## Zr3OS5 (space group Cm)
r2SCAN+rVV10 results
ΔEf: -2.05 eV per atom

## AgCuHgSiTe4 (space group I-4)
r2SCAN results
ΔEf: -0.14 eV per atom

## Bi2OF4 (space group P21/m)
r2SCAN+rVV10 results
ΔEf: -2.30 eV per atom

## Sc2HfO5 (space group Cmcm)
r2SCAN results
V/N: 13.4 Å³ per atom

## MnAg3 (211) (space group Pm-3m)
r2SCAN results
surface energy: 1.12 J/m²

## NiIr2O6 (space group P42/mnm)
Meep, on r2SCAN results
extinction ratio of the wire-grid polariser at a wavelength of 193 nm: 31.4 dB
WGP transmittance at 193 nm: 27 %

## Si7C9 (space group P3m1)
MPB, on r2SCAN+rVV10 with the gap of HSE06 results
remark: the shortest wavelength that was tried
shortest wavelength with anomalous dispersion in a waveguide: 507 nm

## Ca2TaNbO4F2 (space group Pbcm)
r2SCAN results
modulus of rigidity (G): 74 GPa
elastic modulus: 187 GPa